{"compound": "Be11C4N2", "space_group": "P-4m2", "method": "r2SCAN+rVV10", "shear modulus [GPa]": 151, "Young's modulus [GPa]": 364}
{"compound": "TlMnF4", "space_group": "C2/c", "method": "r2SCAN+rVV10", "shear modulus [GPa]": 19, "Young's modulus [GPa]": 50}
{"compound": "double perovskite barium lutetium tantalate", "method": "r2SCAN", "shear modulus [GPa]": 97, "Young's modulus [GPa]": 241}
{"compound": "TlCuSe2", "space_group": "I-42d", "method": "r2SCAN+rVV10", "shear modulus [GPa]": 19, "Young's modulus [GPa]": 52}
{"compound": "DyMg7", "space_group": "Im-3m", "method": "PBE", "shear modulus [GPa]": 24, "Young's modulus [GPa]": 60}
{"compound": "RbLiHg2Br6", "space_group": "P1", "method": "r2SCAN+rVV10", "shear modulus [GPa]": 4.9, "Young's modulus [GPa]": 13}
{"compound": "Cs2CuCo(CN)6", "space_group": "Fm-3m", "system": "spin polarisation off", "method": "r2SCAN+rVV10", "shear modulus [GPa]": 4, "Young's modulus [GPa]": 12}
{"compound": "CeIr3B2", "space_group": "P6/mmm", "method": "PBE", "shear modulus [GPa]": 113.1, "Young's modulus [GPa]": 294}
{"compound": "ZnRh2Se4", "space_group": "Fd-3m", "method": "r2SCAN", "shear modulus [GPa]": 39, "Young's modulus [GPa]": 104}
{"compound": "Na3Ag2Au7", "space_group": "R-3m", "method": "r2SCAN", "shear modulus [GPa]": 29, "Young's modulus [GPa]": 78}
{"compound": "LaAu2", "space_group": "P-62m", "method": "r2SCAN", "shear modulus [GPa]": 23, "Young's modulus [GPa]": 63}
{"compound": "VMnP4", "space_group": "Cm", "method": "r2SCAN", "shear modulus [GPa]": 125, "Young's modulus [GPa]": 288}
{"compound": "CaAs", "space_group": "P-62m", "method": "r2SCAN", "shear modulus [GPa]": 32, "Young's modulus [GPa]": 80}
{"compound": "LiGdSi", "space_group": "P-62m", "method": "r2SCAN", "shear modulus [GPa]": 47, "Young's modulus [GPa]": 112}
{"compound": "MnCu4Sn", "space_group": "F-43m", "method": "r2SCAN", "shear modulus [GPa]": 63, "Young's modulus [GPa]": 162}
{"compound": "Heusler ScNi2Ga", "method": "r2SCAN", "shear modulus [GPa]": 57, "Young's modulus [GPa]": 150}